r²SCAN+rVV10 shifted to the HSE06 gap run on Eu1 H4 N1 O8 S2 (space group P21/c) finished: direct optical absorption onset E_onset at 1 μm⁻¹ = 2.84 eV, theoretical offset of the absorption onset above the band gap = 0.02 eV, direct optical absorption onset E_onset at 10 μm⁻¹ = 2.92 eV, direct contribution to the absorption coefficient at 589 nm = 0.00 per μm, ideal solar cell efficiency for a 0.5 μm thick absorber with direct absorption only = 6.4 %